{"compound": "triclinic NbRuS4", "space_group": "P-1", "method": "r2SCAN+rVV10", "density [g/cm³]": 4.67, "energy above competing phases [meV/atom]": 88, "cohesive energy [eV/atom]": 5.19}
{"compound": "orthorhombic ScGeNbO6", "space_group": "Pnc2", "method": "DFT (r2SCAN)", "density [g/cm³]": 5.25, "energy above competing phases [meV/atom]": 65, "cohesive energy [eV/atom]": 6.27}